α-cristobalite SiO2(101) with a single-silanol density of 4.9 nm⁻², reaction O-AlMeCl* + NH3 → O-AlMe(NH2)* + HCl (co-reactant's ligand exchange; following O-H* + AlMe2Cl → O-AlMeCl* + CH4; the grafted Al is bonded to one O and one OH of the surface), simulation cell of area 1.63 nm² | RPBE//r²SCAN+rVV10 (remark: not checked against measurements; includes a rearrangement of the surface) | reactant E_ad (negative for exothermic adsorption) -1.01 eV
H-terminated Ge(001)-(2×1) except at the reaction site, reaction GeH3SiH3(g) → GeH3* + SiH3* (dissociative adsorption) at the two atoms of one dimer (bare Ge and bare Ge), surface supercell of 2.56 nm² | HSE06-D3(BJ)//r²SCAN+rVV10 (remark: not checked against measurements) | pre-reaction adsorption energy, negative when bound -0.72 eV | energy change on going from the separated reactants to the product -2.33 eV